Task: estimate the PBE0-D3(BJ)/SMD//B3LYP-D4 result for aqueous scission of the Si-Si bond in SiH-Si by OH⁻ together with N(CH3)4⁺ at the corner of a 10-atom silicon cage terminated with H, a cluster model of Si (111) (microsolvated by 3 additional H2O, c(preassociated etchant) = 1 mol/L, associative path) (remark: this method missed its lab check; no saddle was found, so a constrained structure stands in for it).
Answer: Gibbs free energy of TS2 (Si–Si bond cleavage) relative to the separated reactants at 25 °C 38.8 kJ mol⁻¹

Q: What does optB86b-vdW give for monolayer PtSSe on monolayer GaS, Se-Pt-S from the bottom, in AbbA CaB stacking (stacking order: bottom → top, anions: uppercase, in-plane lattices: strained to match) (remark: not checked against measurements)?
A: The VBM energy with the top-side vacuum level set to zero is -6.485 eV and the conduction band minimum relative to the top vacuum level is -4.981 eV.

Q: What does r2SCAN+rVV10//rev-vdW-DF2 give for the elementary step SiBr2CH3(ad) → CH3(ad) + SiBr2(ad) on HfSi(210) terminated by Si atoms (axis order b < c < a) (remark: not checked against measurements)?
A: The ΔEr (each adsorbed species calculated separately) is 0.88 eV.

Task: estimate the transition-state theory on PBEsol with r2SCAN+rVV10's prefactor result for a lone Al ad-atom directly on InAs(110), with no layer in between (remark: the same calculation in r2SCAN+rVV10 missed its lab check on barriers; the adatom is metastable, as it's lower once it enters or rearranges the surface).
Answer: rate constant k_hop(25 °C) per path, easiest direction 5300 s⁻¹, rate constant k_hop(100 °C) per path, easiest direction 340000 s⁻¹, rate constant k_hop(250 °C) per path, easiest direction 3.9e+07 s⁻¹ and rate constant k_hop(400 °C) per path, easiest direction 5.4e+08 s⁻¹

Task: estimate the rev-vdW-DF2 result for the reaction SiHF3* → SiHF2* + F* on Si-terminated ZrSi2(021) (axes c < a < b) (remark: DFT didn't follow the whole path).
Answer: dTS(Si-F), breaking bond 2.08 Å, modulus of the imaginary harmonic frequency of the transition structure on a rigid slab 157 cm^-1, q_Bader(ads) at the TS -0.86 e and zero-point energy contribution to the forward activation barrier -0.06 eV

Q: What does r²SCAN give for an O atom (bonded to 1 In and 2 Ga at 1.82 to 2.10 Å) (the lower in coupling of 2 such) in a-InGaZnO (In:Ga:Zn = 1:4:1) (no defects, quench #4) (remark: such values missed their lab check; a learned potential made the glass)?
A: The C_Q (e²qQ/h) of ¹⁷O is 4.33 MHz and the EFG tensor asymmetry is 0.85.

Task: estimate the HSE result for C on Si's site in ZrSiO4 (I41/amd) (with the pure elements as reservoirs) (remark: not checked against measurements).
Answer: E_form (EF at midgap) 6.16 eV, lowest-formation-energy charge state at midgap 0.00 e, formation energy at the VBM for charge state +2 4.09 eV, formation energy at the VBM for charge state +1 4.84 eV and formation energy at the VBM for charge state 0 6.16 eV

Q: What does r2SCAN+rVV10 give for wurtzite-type GaN with beryllium substituted on 4.17% and zirconium on 4.17% of the cation sites (zero stress, one Ga44Be2Zr2N48 special quasirandom structure (SQS))?
A: The V/N_cation is 22.64 Å^3, the ratio of lattice constants c/a is 1.623 and the average internal cell parameter u, in units of c is 0.3774.

Q: What does GGA-PBEsol give for N diffusion along the Σ7 (321)[-111] symmetric tilt grain boundary in bcc Mo (remark: the same calculation in r2SCAN missed its lab check)?
A: The interstitial N migration energy along [-111] is 0.44 eV and the interstitial N migration energy along [1-45] is 2.25 eV.

Task: estimate the LDA result for AbC BaC-stacked SnSSe on ZrSe2, with SnSSe ordered S-Sn-Se from the bottom (stacking order: bottom → top, anions: uppercase, in-plane lattices: strained to match) (remark: not checked against measurements; rough, as the gap is nearly or fully closed).
Answer: total energy relative to the AbC AcB stacking 19.22 meV per unit cell, interlayer separation measured between the facing planes of atoms 2.873 Å, electrostatic potential step Δφ across the slab (vacuum above minus below) 125.6 mV, interlayer shear mode frequency in the rigid-layer approximation 13.9 cm^-1 and ω_LBM (rigid layers) 32.3 cm^-1

Q: What does rev-vdW-DF2 give for H2O(a) → OH(a) + H(a) on Ru(10-15) precovered with 1.2 2,3-dimethylbutadiene/nm² (1.69 nm² cell, dmbd: 2,3-dimethylbutadiene) (remark: this method missed its lab check on clean surfaces' barriers; the clean surface's cell may differ in width)?
A: The change in apparent activation energy relative to the clean surface, both measured from the gas phase is 0.00 eV.

Q: What does HSE give for Ar_i in Ge4SeS3 (P-1, No. 2) (alloy with ordered site occupancies) (remark: the guest may have taken a host atom's site; this charge state isn't settled)?
A: The nearest-neighbour Ar–Ge distance, charge state 0 is 3.08 Å and the nearest-neighbour Ar–Ge distance, charge state -2 is 3.00 Å.